DFT results

In-Ga-Zn oxide (amorphous, 1:2:1 metal atomic ratio), O atom (bonded to 2 In, 1 Ga and 1 Zn; 3.78 Å from the defect) at interstitial H (charge -1; as a hydroxyl; nearest metals Ga at 2.5 Å, Ga at 2.5 Å, Ga at 2.8 Å, In at 2.8 Å and In at 3.0 Å)
functional: HSE06 on r2SCAN geometries
remark: such values missed their lab check; a learned potential made the glass; it may ionize in a larger cell; metals trap two of the electrons, and in HSE06 such forms are almost never as stable as charge +1; includes a lasting rearrangement of the glass
¹⁷O C_Q: -2.40 MHz

amorphous InGaZnO<sub>4</sub> generated with a cooling rate of 3 K/ps, O atom (bonded to 1 Ga and 3 Zn; 2.79 Å from the defect) at an O vacancy with one H 2.2 Å away (charge -1; as H on metal; the missing O was bonded to 2 Ga and 1 Zn; the metals nearest to the vacant site are Ga at 1.6 Å, Ga at 1.6 Å, Zn at 2.1 Å, Ga at 3.2 Å and Zn at 3.4 Å)
functional: r2SCAN
remark: such values missed their lab check; a learned potential made the glass; metals trap two of the electrons, and in HSE06 such forms are almost never as stable as charge +1
¹⁷O C_Q: 2.24 MHz
asymmetry parameter η of the electric field gradient tensor: 0.88

gallium zinc oxide (amorphous, 1 Ga per 5 Zn), O atom (bonded to 4 Zn; 3.55 Å from the defect) at interstitial H (charge -1; as H on metal; nearest metals Zn at 1.7 Å, Zn at 2.0 Å, Zn at 2.4 Å, Zn at 2.5 Å and Zn at 2.9 Å)
functional: HSE06 on r2SCAN geometries
remark: such values missed their lab check; a learned potential made the glass; usually not the lowest form at this charge
¹⁷O C_Q: -1.89 MHz

amorphous In-Ga-Zn oxide (In:Ga:Zn = 2:3:1), O atom (bonded to 2 In and 2 Ga; 3.11 Å from the defect) at an O vacancy (charge 0; the missing O was bonded to 2 Ga and 1 Zn; nearest metals Ga at 1.6 Å, Ga at 1.7 Å, Zn at 2.7 Å, Ga at 3.4 Å and Zn at 3.5 Å)
functional: LAK on r2SCAN geometries
remark: such values missed their lab check; a learned potential made the glass
¹⁷O C_Q: 3.55 MHz

indium gallium oxide (amorphous, 3 In per 1 Ga), O atom (bonded to 2 In and 1 Ga; 3.75 Å from the defect) at interstitial H (charge -1; as a hydroxyl; nearest metals In at 2.4 Å, Ga at 2.6 Å, In at 2.6 Å, In at 2.7 Å and In at 2.8 Å)
functional: r2SCAN
remark: such values missed their lab check; a learned potential made the glass; it may ionize in a larger cell; metals trap two of the electrons, and in HSE06 such forms are almost never as stable as charge +1
¹⁷O C_Q: 6.22 MHz
asymmetry parameter η of the electric field gradient tensor: 0.54

indium zinc oxide (amorphous, 2 In per 1 Zn), O atom (bonded to 4 In; 3.12 Å from the defect) at an O vacancy (charge 0; the missing O was bonded to 3 In and 1 Zn; nearest metals In at 1.2 Å, In at 2.2 Å, In at 2.4 Å, Zn at 2.6 Å and In at 3.6 Å)
functional: r2SCAN
remark: such values missed their lab check; a learned potential made the glass; it may ionize in a larger cell
¹⁷O C_Q: 2.65 MHz
asymmetry parameter η of the electric field gradient tensor: 0.49

In-Ga-Zn oxide (amorphous, 5:1:6 metal atomic ratio), O atom (bonded to 1 In, 1 Ga and 2 Zn; to 1 Ga and 2 Zn without the defect; 3.52 Å from the defect) at interstitial H (charge -1; as H on metal; nearest metals In at 1.9 Å, In at 2.1 Å, Zn at 2.7 Å, Zn at 2.9 Å and In at 3.1 Å)
functional: HSE06 on r2SCAN geometries
remark: such values missed their lab check; a learned potential made the glass; usually not the lowest form at this charge; the sign means little, as η is near 1
¹⁷O C_Q: -1.61 MHz

amorphous In-Zn oxide (In:Zn = 5:1), O atom (bonded to 3 In and 1 Zn at 1.94 to 2.27 Å), defect-free, quenched sample 7
functional: HSE06 on r2SCAN geometries
remark: such values missed their lab check; a learned potential made the glass
¹⁷O C_Q: -3.11 MHz

In-Ga-Zn oxide (amorphous, 10:1:1 metal atomic ratio), O atom (of a hydroxyl; neighbours Ga at 1.94 Å (which has 5 O), In at 2.31 Å (4 O), In at 2.52 Å (6 O); H at 0.992 Å; 0.99 Å from the defect) at interstitial H (charge -1; as a hydroxyl; nearest metals Ga at 2.5 Å, In at 2.7 Å, In at 2.9 Å, In at 2.9 Å and In at 2.9 Å)
functional: HSE06 on r2SCAN geometries
remark: such values missed their lab check; a learned potential made the glass; metals trap two of the electrons, and in HSE06 such forms are almost never as stable as charge +1
¹⁷O C_Q: -4.88 MHz
asymmetry parameter η of the electric field gradient tensor: 0.68

amorphous In-Ga-Zn oxide (In:Ga:Zn = 1:3:6), O atom (bonded to 1 Ga and 2 Zn at 1.81 to 1.97 Å) (the lower in coupling of 2 such), defect-free, quenched sample 8
functional: HSE06 on r2SCAN geometries
remark: such values missed their lab check; a learned potential made the glass; the sign means little, as η is near 1
¹⁷O C_Q: -4.58 MHz

In-Ga-Zn oxide (amorphous, 3:2:1 metal atomic ratio), O atom (bonded to 3 In and 1 Zn; 2.80 Å from the defect) at an O vacancy holding two H (charge 0; as two H on metals; the missing O was bonded to 2 In, 1 Ga and 1 Zn; nearest metals Zn at 1.7 Å, Ga at 2.0 Å, In at 2.8 Å, In at 2.8 Å and In at 3.2 Å)
functional: LAK on r2SCAN geometries
remark: such values missed their lab check; a learned potential made the glass; includes a lasting rearrangement of the glass; the sign means little, as η is near 1
¹⁷O C_Q: 1.80 MHz

indium gallium oxide (amorphous, 1 In per 5 Ga), O atom (bonded to 1 In and 2 Ga; 2.18 Å from the defect) at an O vacancy (charge 0; the missing O was bonded to 4 Ga; nearest metals Ga at 1.9 Å, Ga at 1.9 Å, Ga at 2.4 Å, Ga at 2.8 Å and Ga at 3.1 Å)
functional: LAK on r2SCAN geometries
remark: such values missed their lab check; a learned potential made the glass; includes a lasting rearrangement of the glass; the sign means little, as η is near 1
¹⁷O C_Q: 3.43 MHz